Simulation summary

Task: estimate the the relaxation of a second structure type (r2SCAN) result for MgCuP (space group F-43m, no. 216).
Answer: theoretical change of the functional's gap to the ZrBeSi-type form -0.44 eV and change of volume to the ZrBeSi-type form 0.3 %

Q: What does the relaxation of a second structure type (r2SCAN) give for MgPdTe (space group F-43m, no. 216)?
A: The theoretical change of the functional's gap to the ZrBeSi-type form is 0.00 eV and the change of volume to the ZrBeSi-type form is -0.3 %.

Q: What does the relaxation of a second structure type (r2SCAN) give for NbRhSn (space group F-43m, no. 216)?
A: The theoretical change of the functional's gap to the ZrBeSi-type form is -0.88 eV and the change of volume to the ZrBeSi-type form is -11.8 %.